P_S defect in a free-standing 1T-ZrS2 monolayer
functional: dielectric-dependent range-separated hybrid r²SCAN
remark: such values missed their lab check
(+/2+) defect level above the top of the valence band: 0.81 eV
(+/2+) defect level below the bottom of the conduction band: 2.05 eV
(+2/+1) charge transition level relative to the vacuum level: -6.70 eV
(−/+) defect level above the top of the valence band: 1.22 eV
(−/+) defect level below the bottom of the conduction band: 1.64 eV
(+1/-1) charge transition level relative to the vacuum level: -6.29 eV